First-principles data

Task: estimate the HISS result for Cu2SrBaSb2 (#44) (remark: doubtful).
Answer: calculated band gap 0.61 eV

Task: estimate the HSE06 result for Ga2Cu2Y (#139) (using the YZn2Ga2 cell parameters).
Answer: calculated band gap 0.00 eV

Q: What does PBEsol give for Cu2MgBaSi2 (#164)?
A: The calculated band gap is 0.00 eV.

Q: What does DSH give for Hf2N2Se (#194) ((0001) plane strained biaxially by -0.75%)?
A: The calculated band gap is 1.62 eV.